- La₄AsN₃ (Pm3̄m, #221): DFT-r2SCAN (remark: doubtful: it includes the strain energy of another functional's geometry) formation energy -1.31 eV/atom
- mackinawite (FeS) (P4/nmm, #129), 2D slab, 1 layer: r2SCAN+rVV10 (remark: doubtful: it includes the strain energy of another functional's geometry) formation energy -0.27 eV/atom
- CoNi₂PdSi₈ (Pmm2, #25): SevenNet-0 (machine-learned potential) formation energy -0.38 eV/atom
- ordered GaAl₀.₅In₀.₅AsBi (Pm, #6): DFT-r2SCAN (remark: doubtful: it includes the strain energy of another functional's geometry) formation energy -0.20 eV/atom
- PtTe (R3̄m, #166): DFT-r2SCAN (remark: doubtful: it includes the strain energy of another functional's geometry) formation energy -0.39 eV/atom
- Hf₃Zr₃C₅N (P31m, #157): PET-MAD-S 1.6 (machine-learned potential) formation energy -1.06 eV/atom
- Mg2Sn2As3 (R3m): PET-OMAD-S (machine-learned potential) formation energy -0.23 eV/atom
- ordered Ba₀.₅Sr₀.₅FCl (Imma, #74): PET-MAD-S 1.6+D3(BJ) (machine-learned potential) formation energy -3.70 eV/atom
- ordered Hf₀.₂₅Zr₀.₇₅NbN₂ (P6̄m2, #187): DFT-PBEsol formation energy -1.62 eV/atom
- ordered Sn₀.₅Ge₀.₅Sb₂S₁.₅Te₂.₅ (Pm, #6): DFT (LDA) (remark: doubtful: it includes the strain energy of another functional's geometry) formation energy -0.15 eV/atom
- KLiZnS2 (I-4m2): MS2 (remark: doubtful: it includes the strain energy of another functional's geometry) formation energy -1.19 eV/atom
- AlIn₂Ga₃P₆ (Cm, #8): DFT-PBEsol formation energy -0.21 eV/atom
- GeSb₂Te₄ (R3m, #160), 2D slab, 1 layer: DFT (LDA) (remark: doubtful: it includes the strain energy of another functional's geometry) formation energy -0.05 eV/atom
- β-AlGaO₃: DFT-PBEsol formation energy -2.47 eV/atom
- SrHfSb6 (P4/mmm): PET-OMat-S (machine-learned potential) formation energy -0.19 eV/atom
- ordered W₀.₅Mo₀.₅GeSi (Cmmm, #65): BLYP (remark: doubtful: it includes the strain energy of another functional's geometry) formation energy 0.16 eV/atom
- CuInSe₂ (P3m1, #156): PET-MAD-S 1.6 (machine-learned potential) formation energy -0.49 eV/atom; vs measured: CuInSe2 (I-42d): formation enthalpy = -200 kJ/mol, or -0.52 eV/atom
- SnPb₃Se₄ (Pm3̄m, #221): DFT (LDA) formation energy -0.50 eV/atom
- ordered Cd₀.₁₂₅Hg₀.₆₂₅Zn₀.₂₅S₀.₅Se₀.₅ (Amm2, #38): DFT-PBEsol formation energy -0.35 eV/atom
- Bi2GaSbS6, sheet: DFT-r2SCAN (remark: doubtful: it includes the strain energy of another functional's geometry) formation energy -0.38 eV/atom
- ordered MgSn₀.₅Ge₂.₅O₄ (Pm, #6): WC formation energy -1.51 eV/atom
- InAuNiSn (P3m1): vdW-DF2 (remark: doubtful: it includes the strain energy of another functional's geometry) formation energy 0.06 eV/atom
- MoReS4 (Pmma), sheet, 1 layer: PET-OMAD-S (machine-learned potential) (remark: doubtful: it includes the strain energy of another functional's geometry) formation energy -0.68 eV/atom
- L11 PtCu (R3̄m, #166): DFT (LDA) (remark: doubtful: it includes the strain energy of another functional's geometry) formation energy -0.09 eV/atom